First-principles data

[harmonic transition-state theory on optB88-vdW//rev-vdW-DF2] the reaction WOF4* → WOF3* + F* on Si-terminated tetragonal WSi2(112) precovered with 3.2 N(CH3)2 per nm², 1.24 nm² cell (remark: the same calculation in rev-vdW-DF2 missed its lab check on clean surfaces' barriers; DFT didn't follow the whole path; may be too fast, as any rise to the separated fragments isn't counted): log10(kf/s⁻¹) at 200 °C = 6.8, log10(kf/s⁻¹) at 300 °C = 7.7, log10(kf/s⁻¹) at 400 °C = 8.3
[r2SCAN+rVV10] 5-atom Rh cluster on the β-Si₃N₄(10-10) surface with NH₂ and NH groups at 4.5 and 4.5 per nm², respectively, lowest flat-lying form (remark: may include a change of the surface itself): sum of the Hirshfeld spin moments of the cluster atoms = 0.8 μB, adhesion energy relative to the free cluster frozen in its supported geometry (positive = bound) = 3.93 eV
[DFT-r2SCAN] cubic InP in F-43m, #216, P antisite on the In site next to substitutional Be on the In site, charge +1, Cs symmetry, local vibrational mode: the 12th highest of 14 found about its light atoms, in a phonon gap (remark: further local modes may be missing; the cell may be too small): fraction of the mode's kinetic energy on a P atom 2.22 Å from the defect's Be atom (smaller fraction of 2 such atoms) = 0.02, angle between ⟨111⟩ and the displacement of the defect Be atom = 17 deg
[r2SCAN+rVV10] clean Cu(111) surface, C atom (in CO; bonded to O, and to 3 Cu of the surface) of the adsorbed product of the step CCTBA → CO* + C11H10Co2O5* (CCTBA dissociates at its Co-C bond), coverage 1.14 per nm² (remark: the product may have lower forms): d(C–O) = 1.17 Å, shortest adsorbate–surface C–Cu distance = 2.01 Å, distance from C to the farthest surface Cu atom bonded to it = 2.04 Å, z coordinate relative to the highest non-hydrogen atom of the slab without adsorbate = 1.4 Å
[HSE06 on r2SCAN geometries] amorphous In-Ga-Zn oxide (In:Ga:Zn = 2:3:1), O atom (bonded to 1 In, 1 Ga and 1 Zn; 3.51 Å from the defect) at an O vacancy holding one H (charge +1; as H on metal; the missing O was bonded to 1 In and 2 Ga; nearest metals Ga at 1.6 Å, In at 2.5 Å, Ga at 2.8 Å, Ga at 2.8 Å and In at 3.2 Å) (remark: such values missed their lab check; a learned potential made the glass; includes a lasting rearrangement of the glass): ¹⁷O QCC (C_Q) = -4.22 MHz
[DFT-r2SCAN] amorphous phase of In-Ga-Zn-O with 2:1:1 cation stoichiometry, O atom (bonded to 1 In, 1 Ga and 1 Zn; to 2 In, 1 Ga and 1 Zn without the defect; 3.07 Å from the defect) at interstitial H (charge +1; as a hydroxyl; nearest metals Zn at 2.5 Å, In at 2.6 Å, Zn at 2.7 Å, Ga at 2.9 Å and Zn at 2.9 Å) (remark: not checked against measurements; a learned potential made the glass; includes a lasting rearrangement of the glass; without the cell's charged background, about 0.2 eV higher per unit of positive charge; with the core hole its sign may differ): O 1s binding energy shift in the initial-state approximation, relative to the O mean in the pristine film = -0.17 eV, initial-state ΔBE(O 1s) vs. the same atom without the defect = -0.19 eV
[binary-encounter-Bethe (BEB) theory on G0W0 levels//ωB97X-D3(BJ)] gaseous SO2F2, name: sulfuryl fluoride (remark: not checked against measurements): electron-impact ionization rate constant (Maxwellian EEDF, Te = 2 eV) = 2e-17 m³/s, electron-impact ionization rate constant (Maxwellian EEDF, Te = 3 eV) = 3.2e-16 m³/s, electron-impact ionization rate constant (Maxwellian EEDF, Te = 5 eV) = 3.6e-15 m³/s, electron-impact ionization rate constant (Maxwellian EEDF, Te = 10 eV) = 2.9e-14 m³/s
[DFT-PBEsol] Rh in Fm-3m, #225, in shear on (001) along [110], other stresses relaxed (remark: past the first instability in r2SCAN): shear component of the Cauchy stress at an imposed shear strain of 14% = 23.4 GPa, shear component of the Cauchy stress at an imposed shear strain of 17.5% = 25.3 GPa, shear component of the Cauchy stress at an imposed shear strain of 18.7% = 25.6 GPa, shear component of the Cauchy stress at an imposed shear strain of 21% = 25.0 GPa, shear component of the Cauchy stress at an imposed shear strain of 24.5% = 22.6 GPa
[r2SCAN+rVV10] silicon (001)-2x1 passivated with hydrogen except at the sites involved, reaction Br* + H* → HBr(g) (recombinative desorption) at facing atoms of two dimer rows (Si-Br and Si-H), 2.36 nm² cell (remark: its k-points omit Γ, so the gap may be too wide): slab HOMO energy vs. vacuum before reaction = -5.48 eV, E_LUMO − E_vac of the slab before reaction = -3.51 eV, E_HOMO (slab, vs. vacuum, after reaction, any gas product removed) = -5.13 eV, E_LUMO − E_vac of the slab after reaction, with any gaseous byproduct removed = -3.90 eV
[DFT (LDA)] polar orthorhombic (Pca2_1) HfO₂, Al on 3.12% of cation sites, Y on 3.12% of cation sites, compensating O vacancies on 1.56% of O sites, stress-free, one quasi-random Hf30AlYO63 cell, single domain, axis 1 the long one and 3 along the polarization as counted from fluorite (remark: not checked against measurements): piezoelectric stress constant e33 = -1.49 C m⁻², piezoelectric stress constant e31 = -1.36 C m⁻², piezoelectric stress constant e32 = -1.36 C m⁻², piezoelectric stress constant e15 = -0.14 C m⁻², piezoelectric stress constant e24 = 0.75 C m⁻²
[G0W0@ωB97X-D3(BJ)//ωB97X-D3(BJ)] gaseous Mo(CO)5(N2), name: pentacarbonyl(dinitrogen)molybdenum (remark: not checked against measurements): binding energy of occupied level 7 counted down from the HOMO, degenerate levels counted once = 15.8 eV, binding energy of occupied level 8 counted down from the HOMO, degenerate levels counted once = 16.1 eV, binding energy of occupied level 9 counted down from the HOMO, degenerate levels counted once = 16.3 eV, binding energy of occupied level 10 counted down from the HOMO, degenerate levels counted once = 17.0 eV, binding energy of occupied level 11 counted down from the HOMO, degenerate levels counted once = 18.4 eV, binding energy of occupied level 12 counted down from the HOMO, degenerate levels counted once = 18.9 eV
[ωB97M-V//ωB97X-D3(BJ)] gaseous Cu(thd)2, name: bis(2,2,6,6-tetramethyl-3,5-heptanedionato)copper (remark: not checked against measurements; a ground state's spin is unsure): AIE = 7.59 eV
[ωB97M-V/SMD//B3LYP-D4] first TS of aqueous water attack cleaving the Si-N bond of the silicon nitride model cluster SiF₃-NHSi(OH)₃, 3 further explicit waters, in pure water, associative path; at this point: Si-O forms: Si(central)–N(leaving) Wiberg index = 0.85, IAO charge on the central Si atom = 2.07 e, leaving-nitrogen IAO charge = -1.24 e
[DFT-HSE06] interfacial N dangling bond backed by three Ga, with F added, in Al₂SiO₅/GaN(0001), 1.2 Å into the GaN from interface 2, the N face, (000-1), of GaN against Al2SiO5 (remark: one site in one model; the passivant doesn't stay bonded at the defect; the defect moves or rebonds away from this site; its depth differs with its charge): total spin moment in charge state -1 = 1 μB, nearest-neighbor distance of the F atom, to Al, charge state -1 = 1.749 Å, IAO partial charge on F (charge state -1) = -0.57 e, max. Hirshfeld spin per atom (N, q = -1) = 0.76 μB
[CCSD(T)//ωB97X-D3(BJ)] the gas-phase protolysis Al(CH3CH(CH3)O)(CH3)I + HI → Al(CH3CH(CH3)O)I2 + CH4: enthalpy of reaction at 298 K = -135.0 kJ/mol
[DFT-HSE06] B on Si's site with added H near the interface of HfO2/SiO2 on Si0.75Ge0.25(001) strained to Si, 7.3 Å into the Si0.75Ge0.25 from interface 1, the upper (001) face of Si0.75Ge0.25 against SiO2 (remark: one site in one model; the passivant doesn't stay bonded at the defect): total spin moment in charge state -2 = 0.00 μB
[r2SCAN ΔSCF] amorphous HfO2 between Ti3AlC(001) electrodes, O atom (bonded to 4 Hf at 2.02 to 2.56 Å; 3.6 Å from the defect's centre; 3.3 Å into the amorphous HfO2 from the electrode's outer plane) at an O vacancy (3.8 Å into the amorphous HfO2 from the electrode's outer plane) in a stack (remark: atoms' shifts narrowly missed their lab check; one small model of the interface; the stack's own moments are left out): O 1s CLS vs. the same atom with the defect absent = -0.10 eV
[HSE06 on r2SCAN geometries] non-crystalline In-Zn oxide of metal composition In:Zn = 1:5, Zn atom (bonded to 4 O; 3.73 Å from the defect) at an O vacancy holding two H (charge +2; as one H on metal and a hydroxyl; the missing O was bonded to 4 Zn; nearest metals Zn at 1.9 Å, Zn at 2.0 Å, Zn at 2.2 Å, Zn at 2.4 Å and Zn at 2.7 Å) (remark: such values missed their lab check; a learned potential made the glass): ⁶⁷Zn quadrupole coupling constant (C_Q) = 29.6 MHz
[r2SCAN+rVV10] amorphous ZrF₄ (a-ZrF₄), reaction ZrBr* + F* + SiBr4(g) → ZrBr2* + SiFBr3(g) at a top Zr atom (originally bonded to 6 F), 1.39 nm² cell (remark: not checked against measurements; one site of one small amorphous model): reaction energy of the ligand's uptake = 0.12 eV
[DFT-HSE06] α-quartz SiO₂, substitutional C on the O site next to substitutional As on the Si site, net spin 1 μB at charge +2 and 0 μB at charge +1 (remark: it has rearranged away from the named sites; the same atoms are lower as another defect; such energies were too low in their lab check): vertical emission energy for radiative capture of an electron by the defect in charge state +2 = 5.32 eV, vertical optical ionization energy, hole to the valence band, initial charge state +2 = 2.51 eV
[LAK ΔSCF on r2SCAN geometries] non-crystalline In-Ga oxide of metal composition In:Ga = 1:1, Ga atom (neighbours O at 1.95, 1.95, 1.97 and 1.97 Å; H at 1.55 Å; nearest metal In at 2.82 Å; 1.55 Å from the defect) at interstitial H (charge -1; as H on metal; nearest metals Ga at 1.5 Å, In at 2.0 Å, In at 2.8 Å, Ga at 3.1 Å and In at 3.5 Å) (remark: not checked against measurements; a learned potential made the glass; usually not the lowest form at this charge; without the cell's charged background, about 0.2 eV higher per unit of positive charge): ΔBE(Ga 2p) relative to the Ga mean in the defect-free film = -0.26 eV
[PBE0-D3(BJ)//ωB97X-D3(BJ)] gaseous CoH(iPr-amd)⁺, quintet, cation of: (N,N'-diisopropylacetamidinato)hydridocobalt (remark: the triplet is spin-contaminated, so the true gap may differ much; a ground state's spin is unsure): electronic energy difference (triplet minus quintet) = 0.11 eV
[B3LYP-D4/C-PCM] first transition state in the aqueous cleavage of the Si-Si bond of Si(OH)-Si at a corner of a ten-atom cage cut from silicon and capped with H, as on a (111) face (a cluster model of silicon) by HF with H3O⁺, 3 further explicit waters, etchant at 1 mol/L, its parts already together, associative path; at this point: Si-F forms and H transfer: Si-Si bond distance (bond to the leaving group) = 2.344 Å, imaginary frequency (absolute value) = 158 1/cm, forming Si–F bond distance = 2.187 Å, ∠(incoming group···central atom–leaving group) = 83 deg
[DFT-r2SCAN] amorphous Ga2O3, O atom (bonded to 3 Ga; 2.75 Å from the defect) at an O vacancy (charge +2; the missing O was bonded to 3 Ga; nearest metals Ga at 1.8 Å, Ga at 2.5 Å, Ga at 2.5 Å, Ga at 2.5 Å and Ga at 3.1 Å) (remark: not checked against measurements; a learned potential made the glass; includes a lasting rearrangement of the glass; without the cell's charged background, about 0.2 eV higher per unit of positive charge; with the core hole its sign may differ): O 1s binding energy shift in the initial-state approximation, relative to the O mean in the pristine film = 0.35 eV, initial-state ΔBE(O 1s) vs. the same atom without the defect = 0.51 eV